Simulation summary

optB86b-vdW predicts that Cd4Zn2Al [I4/mmm] has a density of states within about 0.2 eV of the Fermi level of 0.369 states/eV per atom.

r²SCAN predicts that YPtAu2 [I4/mmm] has a density of states within about 0.2 eV of the Fermi level of 0.341 states/eV per atom, a mean Fermi velocity of 6.669 10⁵ m/s, a Drude plasma energy (mean over directions) of 5.034 eV, a Drude plasma energy (in the basal plane) of 5.135 eV, a Drude plasma energy (along c) of 4.826 eV and a resistivity times mean free path, ρλ (mean over directions) of 15.23 10⁻¹⁶ Ω m².

HSE06 gives HfW2C3 [P-3m1] a density of states within about 0.2 eV of the Fermi level of 0.395 states/eV per atom.

GGA-PBEsol predicts that BaSrZn2 [P4/mmm] has a density of states within about 0.2 eV of the Fermi level of 0.630 states/eV per atom, a mean Fermi velocity of 5.085 10⁵ m/s, a shear modulus (Hill average) of 18.73 GPa, a Young's modulus (Hill average) of 45.39 GPa, an elastic constant C11 of 46.15 GPa and an elastic constant C12 of 16.12 GPa.

SCAN gives Co3Rh [Pm-3m] a density of states within about 0.2 eV of the Fermi level of 0.771 states/eV per atom, a mean Fermi velocity of 4.428 10⁵ m/s, a spin polarisation near the Fermi level of -51.50 % and a largest spin moment on one atom of 2.058 μB.

GGA-PBEsol gives Sn2GeSi [Pmm2] (-0.75% biaxial strain in the (001) plane) a density of states within about 0.2 eV of the Fermi level of 0.069 states/eV per atom, an energy relative to the unstrained cell of 0.904 meV/atom and a mean in-plane stress, positive in tension of -0.703 GPa.

GGA-PBEsol gives TaMoSi3C5 [R3m] a density of states within about 0.2 eV of the Fermi level of 0.380 states/eV per atom.

SOGGA predicts that Ni4CdSb [C2/m] has a density of states within about 0.2 eV of the Fermi level of 0.741 states/eV per atom.